[r2SCAN+rVV10] AgRh3Ni4Pt (Cm) (remark: doubtful: it includes the strain energy of another functional's geometry): mixing enthalpy with respect to Fmm2 AgRh₃Pt₅ and Fmm2 AgRh₃Ni₅ = -17.19 meV/atom